DFT results

HSE run on Al2C [P-3m1] finished: V/N = 15.2 A^3/atom
GGA-PBEsol run on Sr2Al7GaS14 [P1, No. 1] finished: E_f = -1.23 eV atom⁻¹
SevenNet-0 (machine-learned potential) run on NiZnSi [Pmmm, No. 47] finished: bulk modulus = 118 GPa
DFT-LDA run on PdAl2 [Fm-3m, No. 225], biaxially strained by +3.6% in the (001) plane (remark: without LO-TO splitting) finished: highest Γ-point phonon frequency = 321 cm-1
HSE run on Ge5SSeTe3 [Cm, No. 8], biaxially strained by +1% in the (001) plane finished: distance from Te to its farthest first-shell neighbor = 3.335 Å, (001) out-of-plane strain = -0.789 %
GGA-PBEsol run on Mg3Zn3GeSe8 [C2/m, No. 12] finished: V/N = 20.4 A^3/atom
HSE run on NaLiCdSnTe4 [I-4, No. 82] finished: calculated E_gap = 2.12 eV
PET-MAD-S 1.6 (machine-learned potential) run on RbKCd2Cl4Br2 [I4/mmm, No. 139] finished: E_f = -1.65 eV atom⁻¹